BP, sheet by GFN1-xTB (tight binding) → mean in-plane stiffness (2D Young's modulus) 124.8 N/m
ordered MgBr0.5Cl1.5, two-dimensional crystal by r²SCAN → mean in-plane stiffness (2D Young's modulus) 32.71 N/m, alloy formation energy referenced to the corresponding MgCl2 and MgBr2 sheets 11.05 meV/atom
PbSnSe2, two-dimensional crystal by GGA-PBE → mean in-plane stiffness (2D Young's modulus) 47.86 N/m
C, two-dimensional crystal by CHGNet 0.3.0 (machine-learned potential) → mean in-plane stiffness (2D Young's modulus) 225.1 N/m